First-principles data

formula & symmetry & system & method & remark & result \\
\hline
Sn3SiGe4 & Amm2 & +0.5% biaxial strain in the (100) plane & r²SCAN & - & atomic volume 27.1 Å^3/atom \\
CdGaAsS & R3m & +2% biaxial strain in the (0001) plane, other dimensions held & LDA & - & elastic strain energy 9.007 meV per atom; ⟨σ_∥⟩ (tension positive) 3.058 GPa \\
SiBr2Cl & C2/m & at 0.5 GPa & GLLB-SC & - & computed minimum direct energy gap 6.785 eV \\
orthorhombic NbPt₂ & Immm & +4.5% [100]/[001] shear strain & HISS & - & lowest q = 0 optical phonon frequency ν_opt (minus sign if imaginary) 109.7 cm^-1 \\
trigonal Ni₂Cd₃ & P3̄m1 & - & MS-B86bl & - & atomic volume 17.3 Å^3/atom \\
monoclinic Nb₅Hf & C2/m & - & HSE12s+SOC & - & mean density of states in a window of roughly ±0.2 eV centred on E_F 1.174 states/eV per atom \\
γ-titanium aluminide & - & - & PBEsol & without LO-TO splitting & highest optical phonon frequency at Γ 309 cm^-1 \\
Ga4N2PSb & Cm & - & HISS+SOC & - & mean density of states in a window of roughly ±0.2 eV centred on E_F 0.184 states/eV per atom \\
rhombohedral Hg₂Zn₃S₂Te₃ & R3m & - & PET-OMAD-S (machine-learned potential) & - & elastic stiffness constant C44 15.89 GPa; VRH Poisson's ratio 0.339; polycrystalline longitudinal elastic wave velocity v_l 3.406 km s⁻¹; transverse elastic wave velocity in the polycrystal 1.682 km s⁻¹; Debye temperature derived from elastic moduli 187.8 K \\
cubic titanium orthosilicate & F4̄3m & - & LDA & - & average electron effective mass 3.28 m_e \\
tetragonal BaAuSeF & P4/nmm & - & PBEsol & - & average electron effective mass 0.21 m_e \\
tetragonal Rb₂MgCl₄ & I4/mmm & - & B3LYP & - & computed band gap E_g 6.55 eV \\